DFT results

Within harmonic transition-state theory on r2SCAN+rVV10//rev-vdW-DF2, the decomposition of *Al(CH3)3 to *Al(CH3)2 and *CH3 on (CH3)3CN-modified Mo(321) ((CH3)3CN coverage 3.0 nm⁻²) (1.67 nm² cell) (remark: the same calculation in rev-vdW-DF2 missed its lab check on clean surfaces' barriers; the layer has a lower arrangement that the search missed; the layer rearranges into a higher form than its reference, and a lower one may exist; the search may have missed a lower arrangement of the layer; may be too fast, as any rise to the separated fragments isn't counted) is found to have a base-10 logarithm of the reaction probability per incident gas molecule at 300 °C, if not blocked by the layer of 0.0.
the reaction NH3* → NH2* + H* on Ir(111) precovered with 1.9 CH2CHCH2 per nm² (1.03 nm² cell) was studied in harmonic transition-state theory on r2SCAN+rVV10//rev-vdW-DF2 (remark: the same calculation in rev-vdW-DF2 missed its lab check on clean surfaces' barriers; any barrier to entering the layer is left out), where its base-10 logarithm of the reaction probability per incident gas molecule at 300 °C, if not blocked by the layer equals -3.3.
Within harmonic transition-state theory on r2SCAN+rVV10//rev-vdW-DF2, the reaction Ru(EtCp)2* → Ru(cyclo[C(CH2CH3)CCHCHCH])(EtCp)* + H* on Ru(10-15) precovered with 5.9 CO per nm² (1.69 nm² cell) (remark: the same calculation in rev-vdW-DF2 missed its lab check on clean surfaces' barriers; the barrier may be too low, as DFT didn't follow the whole path; any barrier to entering the layer is left out; may be too fast, as any rise to the separated fragments isn't counted) is found to have a base-10 logarithm of the reaction probability per incident gas molecule at 300 °C, if not blocked by the layer of 0.0.
Within harmonic transition-state theory on RPBE//rev-vdW-DF2, the reaction RhH(PF3)4* → Rh(PF3)4* + H* on Rh(111) precovered with 7.6 O per nm² (1.57 nm² cell) (remark: the layer has a lower arrangement that the search missed; the search may have missed a lower arrangement of the layer; may be too fast, as any rise to the separated fragments isn't counted) is found to have a base-10 logarithm of the reaction probability per incident gas molecule at 300 °C, if not blocked by the layer of -23.2.
Within harmonic transition-state theory on optB88-vdW//rev-vdW-DF2, Co(CH2CHCH2)(CO)3* → Co(CO)3* + CH2CHCH2* on the (100) face of CoSi, Co/Si-terminated, with 5.1 I nm⁻² preadsorbed (1.56 nm² cell) (remark: the same calculation in rev-vdW-DF2 missed its lab check on clean surfaces' barriers; any barrier to entering the layer is left out; may be too fast, as any rise to the separated fragments isn't counted) is found to have a base-10 logarithm of the reaction probability per incident gas molecule at 300 °C, if not blocked by the layer of -8.5.